crystal  space group  system  method  remark  result  measured
TaSi$_{5}$C$_{6}$  No. 156  -  GFN1-xTB (tight binding)  doubtful: the cell is unstable against strain in DFT  Voigt–Reuss–Hill shear modulus 101.5 GPa; modulus of elasticity (Hill average) 258.0 GPa; elastic tensor component C$_{11}$ 349.9 GPa; elastic tensor component C$_{12}$ 122.6 GPa; elastic tensor component C$_{13}$ 88.73 GPa; elastic tensor component C$_{33}$ 389.9 GPa  -
InN  F-43m  +2% uniaxial strain along [110], other dimensions held  WC  -  calculated VBM–CBM gap 0.00 eV  unstrained InN (zincblende, F-43m): band gap = 0.61 eV (direct)
TaPd$_{5}$  No. 65  -  WC  -  V/N 14.9 Å³ per atom  -
TaNb2Si3C6  P3m1  on the lattice of TaTi2Si3C6  DFT-PBEsol  -  ρ$_{ab}$ (phonon-limited, 300 K) 82.12 μΩ·cm; phonon-limited electrical resistivity ρ$_{c}$ at room temperature 362.8 μΩ·cm; total EPC strength λ 0.599; conduction-electron mean free path at room temperature 2.584 nm  -
AuCuGaAl  No. 67  -  DFT-HSE06  doubtful: it includes the strain energy of another functional's geometry  heat of formation -0.14 eV atom⁻¹  -
RbScGeBr$_{6}$  No. 149  -  DFT-r2SCAN  -  heat of formation -1.65 eV atom⁻¹  -
Hf2PdIr  Fm-3m  -  DFT-PBEsol  -  V/N 17.3 Å³ per atom  -
TlNbOBr4  C2  +1.8% shear strain between [010] and [100]  rVV10  -  lowest Γ-point phonon frequency excluding acoustic modes (imaginary reported as negative) 28.27 cm-1  -